{"formula": "4H-SiC", "sg": "P63mc", "case": "S on C's site next to vanadium (V, which isn't a vacancy) on Si's site, 4H polytype, charge 0, spin 3/2, on the quasi-cubic site of C and the quasi-cubic site of Si, about Cs symmetry, nucleus: Si with 4 C at 1.83 to 1.93 Å, 2.68 Å from the atom with the most spin", "xc": "DFT-HSE06", "remark": "the isotropic part lacks core polarization", "weakest principal silicon-29 hyperfine coupling [MHz]": -6.91, "²⁹Si A-tensor principal component of second-largest magnitude [MHz]": -7.55, "²⁹Si HF tensor principal value Aii (largest in magnitude) [MHz]": -9.09}